Simulation summary

We ran a dielectric-dependent hybrid with spin–orbit coupling on the junction between β-Al0.25In0.25Ga1.5O3 and β-(AlxGa1−x)2O3 (x = 0.375) grown on β-Ga2O3(001) and found that its electron barrier from the first layer into the second is 0.641 eV, its theoretical first layer's gap is 5.04 eV and its theoretical second layer's gap is 5.71 eV.

We ran r2SCAN+rVV10 on trigonal SrMg2N2(10-11) deposited on orthorhombic ZnSiN2(010) and found that its work of separation is 1.93 J/m², its shortest distance across is 1.71 Å and its interface dipole is -2.23 eV.

When orthorhombic ZnSnN2 [Pna21] is calculated with derived from HSE06 and from an estimate of the branch point (r2SCAN), the shifted height of the branch point above the conduction-band bottom is 0.385 eV.

We ran HSE06 with spin–orbit coupling on the junction between In0.4375Al0.5625As0.5Sb0.5 and InAs grown on InAs(001) and found that its electron barrier from the first layer into the second is -0.966 eV, its hole barrier from the first layer into the second is 0.115 eV, its theoretical first layer's gap is 1.15 eV and its theoretical second layer's gap is 0.300 eV.

When orthorhombic Pd2B(101) deposited on rhombohedral CaPdF6(01-12) is calculated with r2SCAN+rVV10, the shortest distance across is 1.35 Å and the interface dipole is -1.86 eV.

We ran r2SCAN+rVV10 with HSE06 band edges on single-layer GeS supported on Nb(110) (remark: the sheet didn't stay whole; this method failed a lab check: a barrier's change between two contacts, against spectra) and found that its electron barrier is 1.09 eV and its hole barrier is 1.31 eV.

We ran r2SCAN+rVV10 on P63/mmc MgMoN2(10-12) on Fm-3m PbS(100) and found that its work of separation is 0.987 J/m², its shortest distance across is 2.25 Å and its interface dipole is 0.861 eV.

When an orthorhombic P(010)/TiO2(110) [P4_2/mnm] stack is calculated with r2SCAN+rVV10 with HSE06 band edges, the valence offset (film less substrate) is 2.98 eV and the conduction offset (film less substrate) is 0.00280 eV.

We ran r2SCAN+rVV10 on cubic InAs(110) deposited on orthorhombic GaO2H(100) and found that its work of separation is 0.633 J/m², its shortest distance across is 2.30 Å and its interface dipole is -0.109 eV.

We ran r²SCAN on HfGe2 on a SiGe(110) substrate and found that its interface energy is 1.08 J/m².

We ran r2SCAN+rVV10 with HSE06 band edges on P63/mmc AlTi4N3(0001) on Pnma GdGaO3(110) (remark: this method failed a lab check: a barrier's change between two metals on one substrate; 4f levels left out) and found that its electron barrier is 2.07 eV and its hole barrier is 3.75 eV.

We ran r2SCAN+rVV10 with HSE06 band edges on InOBr on WSi2N4 (remark: this method failed a lab check: barrier for holes) and found that its hole barrier from the lower sheet into the upper is 2.30 eV.